First-principles data

crystal, space group, case, theory, remark, result
In2Si2O7, C2/m, "Ti substituting for In, 1 in 8", DFT-PBEsol, "doubtful: the moment doesn't fit the electron count, so bands are partly filled on this k-mesh", net spin moment of the cell 0.889 μB; largest spin moment on one atom 0.591 μB
SrAl2O4, Ama2, "N replacing O (site 1 of 3), 12.5% N substitution", mBEEF, -, net spin moment of the cell 1 μB; largest spin moment on one atom 0.559 μB
beta-Ga2Se3, Cc, "Ca replacing Ga (site 2 of 2), sublattice concentration 1/20", DFT-PBEsol, -, net spin moment of the cell 1 μB; largest spin moment on one atom 0.255 μB
Cu3PS4, Pmn2_1, "Pd replacing Cu (site 1 of 2), sublattice concentration 1/12", DFT-PBEsol, "doubtful: the moment doesn't fit the electron count, so bands are partly filled on this k-mesh", net spin moment of the cell 0.690 μB; largest spin moment on one atom 0.171 μB
CuBC4N4, P-43m, "F replacing C, sublattice concentration 1/16", HISS, -, net spin moment of the cell 1 μB
Ca2AuN, Cmcm, "Bi substituting for Au, 12.5% Bi", DFT-PBEsol, "doubtful: the moment doesn't fit the electron count, so bands are partly filled on this k-mesh", net spin moment of the cell 0.664 μB; largest spin moment on one atom 0.061 μB
ZnSe, R3m, "neutral Zn vacancy (site 2 of 4), 32-atom cell", DFT-r2SCAN, doubtful, net spin moment of the cell 0.294 μB; largest spin moment on one atom 0.040 μB
NaYPO4F, C2/m, "Hf replacing Y, sublattice concentration 1/4", AM05, -, net spin moment of the cell 0.999 μB
NaSr4B3N6, Im-3m, "neutral Sr vacancy, 28-atom cell", EV93, "doubtful: the moment doesn't fit the electron count, so bands are partly filled on this k-mesh", net spin moment of the cell 1.788 μB; largest spin moment on one atom 0.122 μB
In2AlAs3, Pm, "Fe replacing Al (site 1 of 2), sublattice concentration 1/4", DFT-r2SCAN, -, net spin moment of the cell 5 μB; largest spin moment on one atom 3.672 μB
β-NiC2O4, -, "neutral missing Ni atom, supercell size: 28 atoms", DFT-r2SCAN, not the ground state, net spin moment of the cell 4 μB; largest spin moment on one atom 1.427 μB
BeHgZn2S4, R3m, "Cu substituting for Zn (site 2 of 2), 1 in 8", DFT-PBEsol, "doubtful: the moment doesn't fit the electron count, so bands are partly filled on this k-mesh", net spin moment of the cell 0.557 μB; largest spin moment on one atom 0.122 μB
Cs2PoAt6, Fm-3m, "Al substituting for Po, 1 in 4", DFT-PBEsol, doubtful, net spin moment of the cell 0.457 μB; largest spin moment on one atom 0.036 μB
CuCoNiO4, Imma, "Cl substituting for O (next to 1 Co, 1 Cu and 2 Ni), 1 in 16", DFT-r2SCAN, -, net spin moment of the cell 1 μB
β-TeI, -, "Bi replacing Te (5-fold site), sublattice concentration 1/12", DFT (LDA), -, net spin moment of the cell 1 μB; largest spin moment on one atom 0.150 μB
InPO4, I4_1/amd, "Cd replacing In, sublattice concentration 1/6", DFT-r2SCAN, -, net spin moment of the cell 1 μB; largest spin moment on one atom 0.082 μB
ordered Mo0.5W0.5O3, P4mm, "vanadium replacing W, sublattice concentration 1/4", WC, doubtful, net spin moment of the cell 0.001 μB; largest spin moment on one atom 0.000 μB
BaH2O7Br2, C2/c, "neutral missing Br atom, supercell size: 24 atoms", MVS, -, net spin moment of the cell 1.003 μB; largest spin moment on one atom 0.378 μB
BaAlBO3F2, P63/m, "neutral B vacancy, 48-atom cell", r²SCAN+rVV10, -, net spin moment of the cell 3 μB; largest spin moment on one atom 0.853 μB
rutile TiO2, -, "Sr replacing Ti, sublattice concentration 1/16", r²SCAN+D3(BJ), doubtful: the cell isn't fully relaxed, net spin moment of the cell 0.908 μB; largest spin moment on one atom 0.691 μB
SiWO5, C2/c, "vanadium replacing Si, sublattice concentration 1/4", TASK, -, net spin moment of the cell 0.994 μB; largest spin moment on one atom 0.409 μB
SrCaU2O8, P2/m, "neutral missing U atom (site 1 of 2), supercell size: 24 atoms", optPBE-vdW, -, net spin moment of the cell 2 μB; largest spin moment on one atom 0.702 μB
Co3C2Se2O10, C2/m, "neutral Co-on-Se antisite, supercell size: 34 atoms", TM, -, net spin moment of the cell 19 μB; largest spin moment on one atom 2.664 μB
epsilon-InSe, -, "Mo replacing In (site 2 of 2), sublattice concentration 1/16", PBEsol+SOC, -, "net spin moment of the cell 1.057 μB; largest spin moment on one atom 0.889 μB; largest orbital moment on one atom, in size 0.017 μB"